Simulation summary

At the GW (G₀W₀@r2SCAN) level, BaSnO3 (R-3, #148) (at 10 gigapascals) shows a calculated min. direct gap of 5.606 eV. As measured, BaSnO3 (cubic perovskite, Pm-3m) at ambient pressure has a smallest direct gap of 3.5 eV (approximate).

At the HSE06 level, NaScAs2O7 (C2, #5) shows a calculated min. direct gap of 5.833 eV.

According to GGA-PBEsol, MgLi2SnS4 (I-42m) has a calculated min. direct gap of 2.201 eV.

According to r²SCAN, Na2SnS2Te (Imm2) (on the lattice of Ag2SnS2Te) has a calculated min. direct gap of 2.078 eV.

According to r²SCAN, BaSrIn4O8 (Pm) (at 4 GPa) has a calculated min. direct gap of 2.956 eV.

According to HSE06, Y3TaO7 (Cmcm, #63) has a calculated min. direct gap of 5.184 eV.

According to DD-r2SCANH, C6H6N2O2Te (P-1, #2) (+2% (001) biaxial strain, out-of-plane dimension fixed) has a calculated min. direct gap of 4.391 eV.

At the r2SCANh level, NaLi2YP2 (P-3m1, #164) shows a calculated min. direct gap of 2.214 eV.

According to rev-vdW-DF2, C3ClN (P2_1/m, #11) (at 3 gigapascals) has a calculated min. direct gap of 3.175 eV.

According to rMGGAC, C10H12N2 (P2_1/c, #14) has a calculated min. direct gap of 4.543 eV.

According to PBE0, Si3As4 (P-43m, #215) (uniaxial strain ∥ [111]: -1.5%) has a calculated min. direct gap of 1.587 eV.

At the LAK level, Al3Sc2In2N7 (I4/mmm, #139) (ε_biax = -1.5% in the (001) plane) shows a calculated min. direct gap of 1.385 eV.

According to r²SCAN, GeSnSTe (R3m) has a calculated min. direct gap of 0.608 eV.

At the LDA level, Ca2Ta2O7 (Fd-3m, #227) (uniaxial strain ∥ [111]: +1.6%) shows a calculated min. direct gap of 2.373 eV.

At the mBJ level, Hf2N2Se (P6_3/mmc, #194) (ε_biax = +1.6% in the (0001) plane) shows a calculated min. direct gap of 2.585 eV.

According to revPBE0, C26H18N4Ni (Cmc2_1, #36) (at 2 gigapascals) (remark: doubtful: the k-mesh, or the interpolation on it, may be too coarse) has a calculated min. direct gap of 2.606 eV.